When Rh(hfac)(CO)2 adsorbed on Rh(111) precovered with 23.5 B per nm² (1.57 nm² cell, hfac: hexafluoroacetylacetonate) is calculated with RPBE//rev-vdW-DF2 (remark: the same calculation in rev-vdW-DF2 missed its lab check on clean surfaces; the surface itself rearranges; the layer has a lower arrangement that the search missed; the search may have missed a lower arrangement of the layer), the adsorption energy, with more negative values meaning stronger binding is -1.24 eV and the adsorption energy relative to that on the clean surface (positive = destabilized) is -0.84 eV.

We ran r2SCAN+rVV10//rev-vdW-DF2 on Al/Ru-terminated RuAl(110) with adsorbed cyclo-CH2CH2CH2CHCH (remark: the same calculation in rev-vdW-DF2 missed its lab check; the slab's lower magnetic state isn't used) and found that its adsorption energy, with more negative values meaning stronger binding is -1.57 eV and its formation energy referenced to gas-phase CH4 and H2 is 3.85 eV.

We ran r2SCAN+rVV10//rev-vdW-DF2 on SiCl4* on Si-terminated tetragonal MoSi2(112) with Mo* preadsorbed at 19.4 nm⁻² (lateral cell area: 1.24 nm²) (remark: the same calculation in rev-vdW-DF2 missed its lab check on clean surfaces; an adsorbed state may be short-lived; it may split as it lands) and found that its adsorption energy, with more negative values meaning stronger binding is -1.15 eV.

We ran HSE06-D3//r2SCAN+rVV10 on WF6 on the bare dimer-reconstructed (100) surface of diamond, (2×1) with symmetric dimers (adsorbed as the whole molecule, 0.99 per square nanometre) (remark: the same calculation in r2SCAN+rVV10 missed its lab check; at best metastable, as a reacted form is lower in r2SCAN+rVV10) and found that its Ead (negative values indicate attraction to the surface) is -0.37 eV.

When CF4 adsorbed on Ir(100) is calculated with optB88-vdW//rev-vdW-DF2 (remark: the same calculation in rev-vdW-DF2 missed its lab check), the adsorption energy, with more negative values meaning stronger binding is -0.22 eV and the reaction energy to form it from the gases HF, CH4 and H2 is 2.23 eV.

We ran r2SCAN+rVV10//rev-vdW-DF2 on NH3 adsorbed on the Ru(0001) surface precovered with 5.9 × 10^14 C2H5/cm² (lateral cell area: 1.02 nm²) (remark: the same calculation in rev-vdW-DF2 missed its lab check on clean surfaces) and found that its adsorption energy, with more negative values meaning stronger binding is -0.62 eV and its adsorption energy relative to that on the clean surface (positive = destabilized) is 0.68 eV.

When pyridine adsorbed on Ge(111), with one H on each top Ge atom (adsorbed as the whole molecule, 0.80 per square nanometre) is calculated with ωB97M-V//r2SCAN+rVV10 (remark: not checked against measurements), the Ead (negative values indicate attraction to the surface) is -0.38 eV.

We ran rev-vdW-DF2//r2SCAN+rVV10 on SiMe2(NMe2)2 adsorbed on bare hexagonal La2O3(0001) (adsorbed as the whole molecule, 0.83 per square nanometre) (remark: not checked against measurements) and found that its Ead (negative values indicate attraction to the surface) is -0.79 eV.

We ran rev-vdW-DF2//r2SCAN+rVV10 on SiHMe3 adsorbed on fluorinated bixbyite Y2O3(111), with 3.1 bridging F per nm² (adsorbed as the whole molecule, 0.52 per square nanometre) (remark: not checked against measurements) and found that its Ead (negative values indicate attraction to the surface) is -0.75 eV.

We ran ωB97M-V//r2SCAN+rVV10 on acetic acid adsorbed on GaN(10-10), with one F on each top Ga and one H on each top N (adsorbed as the whole molecule, 1.01 per square nanometre) (remark: not checked against measurements) and found that its Ead (negative values indicate attraction to the surface) is -1.02 eV.

When SiH3Cl on Si-terminated NbSi2(10-12) with 3.9 preadsorbed N(CH3)2 per nm² (lateral cell area: 1.53 nm²) is calculated with RPBE//rev-vdW-DF2 (remark: the same calculation in rev-vdW-DF2 missed its lab check on clean surfaces; an adsorbed state may be short-lived), the adsorption energy, with more negative values meaning stronger binding is 0.22 eV.

We ran r2SCAN+rVV10//rev-vdW-DF2 on Ni(CO)4 adsorbed on Ni-terminated δ-Ni2Si(100) (axes b < a < c) precovered with 22.9 Ni per nm² (1.05 nm² cell) (remark: the same calculation in rev-vdW-DF2 missed its lab check on clean surfaces; may include the slab's own magnetism; it may split as it lands) and found that its adsorption energy, with more negative values meaning stronger binding is -3.35 eV.

We ran HSE06-D3//r2SCAN+rVV10 on EtSH adsorbed on bare monoclinic ZrO2(001) (adsorbed as the whole molecule, 0.93 per square nanometre) (remark: not checked against measurements; the surface is metastable, as it has a lower form; at best metastable, as a reacted form is lower in r2SCAN+rVV10) and found that its Ead (negative values indicate attraction to the surface) is -1.27 eV.

When N2H4(ads) on Mo(321) precovered with cyclopentadienyl (Cp) groups at 2.4 per nm² (cell cross-section 1.67 nm^2) is calculated with rev-vdW-DF2 (remark: this method missed its lab check on clean surfaces; the layer has a lower arrangement that the search missed), the adsorption energy, with more negative values meaning stronger binding is -1.49 eV.

We ran RPBE//rev-vdW-DF2 on H2 adsorbed on Ru/Si-terminated CsCl-type RuSi(110) precovered with 8.2 Cl per nm² (0.97 nm² cell) (remark: the same calculation in rev-vdW-DF2 missed its lab check on clean surfaces; the layer rearranges into a higher form than its reference, and a lower one may exist; the layer has a lower arrangement that the search missed; the search may have missed a lower arrangement of the layer) and found that its adsorption energy, with more negative values meaning stronger binding is 0.05 eV and its adsorption energy relative to that on the clean surface (positive = destabilized) is 0.18 eV.

When ZrCl4 on GaAs(100)(2×2) terminated by As dimers carrying one H per dimer (adsorbed as the whole molecule, 0.78 per square nanometre) is calculated with rev-vdW-DF2//r2SCAN+rVV10 (remark: not checked against measurements), the Ead (negative values indicate attraction to the surface) is -0.75 eV.

When CF2 adsorbate on a clean amorphous HfO2 substrate (adsorbed as the whole molecule, 0.84 per square nanometre) is calculated with RPBE-D3//r2SCAN+rVV10 (remark: not checked against measurements; one small patch, and a learned potential made the glass; at best metastable, as a reacted form is lower in r2SCAN+rVV10), the Ead (negative values indicate attraction to the surface) is -1.66 eV.

When CuCl adsorbed on Al/Cu-terminated θ-CuAl2(101) is calculated with optB88-vdW//rev-vdW-DF2 (remark: the same calculation in rev-vdW-DF2 missed its lab check), the adsorption energy, with more negative values meaning stronger binding is -3.44 eV and the ΔEf (vs. Cu(s), HCl(g), H2(g)) is -1.42 eV.

When RhF6 adsorbed on Si-terminated MnP-type RhSi(011) (axes b < a < c) precovered with 12.6 Si per nm² (1.58 nm² cell) is calculated with rev-vdW-DF2 (remark: this method missed its lab check on clean surfaces; the surface itself rearranges; the layer rearranges into a higher form than its reference, and a lower one may exist; an adsorbed state may be short-lived; it may split as it lands; the search may have missed a lower arrangement of the layer), the adsorption energy, with more negative values meaning stronger binding is -7.79 eV.

We ran r2SCAN+rVV10 on RuO4 on Si(111) terminated by one Cl atom per surface Si atom (adsorbed as the whole molecule, 0.87 per square nanometre) (remark: not checked against measurements; at best metastable, as a reacted form is lower in r2SCAN+rVV10) and found that its Ead (negative values indicate attraction to the surface) is -0.27 eV.

We ran rev-vdW-DF2 on PtF4/Pt(111) (remark: this method missed its lab check) and found that its adsorption energy, with more negative values meaning stronger binding is -2.74 eV and its ΔEf (vs. Pt(s), HF(g), H2(g)) is 3.05 eV.

When BCl3 adsorption on clean P4_2/mnm GeO2(110) (adsorbed as the whole molecule, 0.93 per square nanometre) is calculated with ωB97M-V//r2SCAN+rVV10 (remark: not checked against measurements; depends on the slab's thickness; at best metastable, as a reacted form is lower in r2SCAN+rVV10), the Ead (negative values indicate attraction to the surface) is -0.82 eV.

We ran rev-vdW-DF2 on Si3H8_ad on the Si-terminated (112) facet of tetragonal WSi2 in the presence of 14.5 preadsorbed silicon atoms per nm² (lateral cell area: 1.24 nm²) (remark: this method missed its lab check on clean surfaces; the surface itself rearranges; the layer rearranges into a lower form than its reference; an adsorbed state may be short-lived; the search may have missed a lower arrangement of the layer) and found that its adsorption energy, with more negative values meaning stronger binding is -0.81 eV and its adsorption energy relative to that on the clean surface (positive = destabilized) is -0.26 eV.

We ran ωB97M-V//r2SCAN+rVV10 on acetic acid adsorbed on fluorinated α-Al2O3(0001), with 5.1 terminal F and 5.1 bridging F per nm² (adsorbed as the whole molecule, 0.73 per square nanometre) (remark: not checked against measurements; a bond of the surface opens) and found that its Ead (negative values indicate attraction to the surface) is -1.88 eV.

When CoCp2 adsorbed on bare bixbyite In2O3(111) (coverage 0.56 per nm², intact) is calculated with RPBE-D3//r2SCAN+rVV10 (remark: not checked against measurements; a self-trapped state could be lower; the gap nearly closes, so it's sensitive to the cell and method), the Ead (negative values indicate attraction to the surface) is -1.69 eV.

We ran r2SCAN+rVV10//rev-vdW-DF2 on Si2H6 adsorbed on Si-terminated NiSi2(111) precovered with 1.7 PF3 per nm² (1.15 nm² cell) (remark: the same calculation in rev-vdW-DF2 missed its lab check on clean surfaces) and found that its adsorption energy, with more negative values meaning stronger binding is -0.39 eV and its adsorption energy relative to that on the clean surface (positive = destabilized) is -0.04 eV.

We ran RPBE//rev-vdW-DF2 on Rh(CH2CHCH2)(CO)2 adsorbed on Al/Rh-terminated RhAl(110) precovered with 15.8 Al per nm² (1.01 nm² cell) (remark: the same calculation in rev-vdW-DF2 missed its lab check on clean surfaces; the surface itself rearranges) and found that its adsorption energy, with more negative values meaning stronger binding is -0.48 eV.

When WF6 adsorbed on the unterminated zinc blende ZnS(110) surface (adsorbed as the whole molecule, 0.82 per square nanometre) is calculated with RPBE-D3//r2SCAN+rVV10 (remark: the same calculation in r2SCAN+rVV10 missed its lab check), the Ead (negative values indicate attraction to the surface) is -0.02 eV.

We ran optB88-vdW//rev-vdW-DF2 on SiCl4 on Co/Si-terminated CoSi(100) with 20.5 preadsorbed Co atoms/nm² (lateral cell area: 1.17 nm²) (remark: the same calculation in rev-vdW-DF2 missed its lab check on clean surfaces) and found that its adsorption energy, with more negative values meaning stronger binding is -0.70 eV and its adsorption energy relative to that on the clean surface (positive = destabilized) is 0.02 eV.

We ran rev-vdW-DF2 on XeF2/Pd(111), clean surface (adsorbed as the whole molecule, 0.95 per square nanometre) (remark: the same calculation in r2SCAN+rVV10 missed its lab check; at best metastable, as a reacted form is lower in r2SCAN+rVV10) and found that its Ead (negative values indicate attraction to the surface) is -0.43 eV.

We ran RPBE-D3//r2SCAN+rVV10 on WCl5 adsorbed on α-cristobalite SiO2(101) with 4.9 F per nm² (coverage 0.61 per nm², intact) (remark: not checked against measurements) and found that its Ead (negative values indicate attraction to the surface) is -0.34 eV.

When the IrF6 adsorbate on the IrAl(110) slab with mixed Al–Ir termination and a pre-existing H adlayer of 7.8 atoms/nm² (lateral cell area: 1.02 nm²) is calculated with optB88-vdW//rev-vdW-DF2 (remark: the same calculation in rev-vdW-DF2 missed its lab check on clean surfaces; the layer rearranges into a higher form than its reference, and a lower one may exist; an adsorbed state may be short-lived), the adsorption energy, with more negative values meaning stronger binding is -4.69 eV.